Simulation summary

When orthorhombic NbMo2Si6 (C222, orthorhombic) (biaxially strained by +2% in the (001) plane) is calculated with r²SCAN, the lattice parameter along the a axis is 4.777 Å, the b lattice parameter is 8.215 Å, the cell parameter along the c axis is 6.480 Å, the density is 5.921 g/cm3, the mean nearest-neighbour distance is 2.542 Å and the min. Nb–1NN distance is 2.588 Å.